Simulation summary

Formula & Symmetry & System & Theory & Remark & Result \\
\hline
Tl₃SbBr₆ & P4₂/m, no. 84 & - & r2SCAN+rVV10 & - & volume 32.3 Å³ per atom \\
AlGa₇O₁₂ & P1̄, no. 2 & (001) face, O-terminated, with 2 Ga, O and O beneath, from the bulk band edges & HSE & - & electron affinity 3.86 eV \\
r-BS & R3̄m, no. 166 & hydrogen interstitial defect & r2SCAN+rVV10 with HSE06 band edges & - & unpaired electrons (charge +1) 0.00; unpaired electrons (charge 0) 1; unpaired electrons (charge -1) 0.00 \\
Au₂Se₄O₁₁ & C2/c, no. 15 & excess electron self-trapped as a small polaron & r²SCAN & - & trapping energy 0.47 eV; level below conduction band 1.19 eV; distortion energy 0.72 eV; hopping barrier 0.22 eV \\
Pd₁₃B₂ & P1̄, no. 2 & (131) face, Pd₁₃B₂-terminated, with Pd₁₃B₂ beneath & r²SCAN & - & work function 5.04 eV \\
3C-SiC & F-43m & B on Si's site next to P on Si's site & HSE & - & net spin moment (charge 0) 0 μB \\
m-HfO₂ & - & calcium-on-hafnium substitution neighboring a barium-on-hafnium substitution & r²SCAN & the host may rearrange around Ba_Hf–Ca_Hf(0); the host may rearrange around Ba_Hf–Ca_Hf(-2) & transition level above valence band (0/-2) 0.74 eV \\
Y₂SrS₄ & Pnma, no. 62 & hydrogen interstitial defect, in the growth regime where the defect forms most readily & r2SCAN with HSE06 band edges & - & formation energy with Fermi level in mid gap 1.36 eV \\
Al2(CN2)3 & R-3c & interstitial N & r2SCAN with HSE06 band edges & - & unpaired electrons (charge +1) 0.00; unpaired electrons (charge 0) 1; unpaired electrons (charge -1) 0.00; unpaired electrons (charge -3) 0.00 \\
HgIn4P4S & R3m & Li on Hg's site & r2SCAN+rVV10 with HSE06 band edges & - & transition level above valence band (0/-1) 0.04 eV; transition level below conduction band (0/-1) 1.13 eV \\
YAG (Al₅Y₃O₁₂) & - & molybdenum-on-yttrium substitution & r2SCAN with HSE06 band edges & - & emission width at 300 K (electron capture at charge +2) 0.71 eV \\
Pt₂CuF₁₂ & P1̄, no. 2 & (001) face, F-terminated, with F, F and Pt beneath & r2SCAN+rVV10 & The work function lies outside the usual range, so it may be wrong & cleavage energy 21.4 meV/Å²; tensile surface stress averaged over directions 0.0 N/m \\
Ag₂GeTeS₂ & Imm2, no. 44 & vanadium-on-germanium substitution, in the growth regime where the defect forms most readily & r2SCAN+rVV10 with HSE06 band edges & - & formation energy with Fermi level in mid gap 1.17 eV \\
Sn₂Ti₆O & P3̄m1, no. 164 & cobalt dissolved at low concentration & r²SCAN & it replaces Ti; with a chemical potential of -0.43 eV for the replaced atom & heat of solution from its element 0.53 eV \\
Ga₂InTe₃ & C2/m, no. 12 & nitrogen-on-tellurium substitution, crystallographic site 4i, (x, y, z) = (0.15, 0, 0.05) & HSE & - & transition level above valence band (+1/0) 0.21 eV; transition level below conduction band (+1/0) 1.40 eV; transition level above valence band (0/-1) 0.24 eV; transition level below conduction band (0/-1) 1.38 eV \\
Ba6SrZr(BO3)6 & R-3 & Al on Zr's site & HSE & further charges may be stable & transition level above valence band (0/-1) 0.79 eV; transition level below conduction band (0/-1) 5.09 eV \\
Ti₂CS & P6₃/mmc, no. 194 & (0001) face, terminated by half a layer of S, with Ti beneath & r²SCAN & - & work function 5.20 eV \\
full-Heusler SnTiCo₂ & - & neutral vacancy on the tin sublattice, Sn-rich chemical potentials & r²SCAN & ends as Co on Sn's site beside a vacancy of Co & unrelaxed formation energy 4.39 eV; change of net moment 2 μB \\
TmMo6Se8 & R-3 & (10-11) surface, ending in half a plane of Tm over Se & r²SCAN & - & work function 4.79 eV \\
CoScP & Pnma, no. 62 & (001) face, Sc-terminated, with P beneath & r²SCAN & - & moment within spheres of topmost atoms (Co) 1.50 μB \\
MgSiAsP & Cc, no. 9 & neutral vacancy on the silicon sublattice, Si-rich chemical potentials & r²SCAN & ends as As on Si's site beside a vacancy of As & defect formation energy 2.81 eV \\
GaSrTeO₅ & C2/c, no. 15 & (001) face, O-terminated, with SrGaO beneath & r²SCAN & - & work function 4.05 eV \\
triclinic Mo₂GdKO₈ & - & (011̄) face, O-terminated, with O and 2 O beneath & r²SCAN & - & moment within spheres of topmost atoms (Gd) 6.83 μB \\
famatinite-type Cu₃SbSe₄ & - & iron dissolved at low concentration & r²SCAN & it replaces Sb & heat of solution at saturation 0.12 eV; change of volume -18.1 Å³ per solute atom; solute moment 3.5 μB \\